monoclinic La23TcO24(SO)(O2)11 (Pm) by r2SCAN => average volume per atom 15.6 A^3/atom
tetragonal Zr5H6S4 (I4/mmm) by r2SCAN => average volume per atom 12.2 A^3/atom